DFT results

TASK gives interstitial carbon close to the interface of SiO2 with the (1-100) face of 4H-SiC (0.2 Å into the 4H-SiC from interface 1, bonded to 1 C + 1 O at charge +2, bonded to 1 C + 1 O + 1 Si at charge -4) (remark: one site in one model; shallow levels aren't counted; includes a wider rearrangement of the stack; probably a metastable form; its depth differs with its charge) a stable charge state at the VBM of 4H-SiC of 2 e and a q(EF = EC), 4H-SiC of -3 e.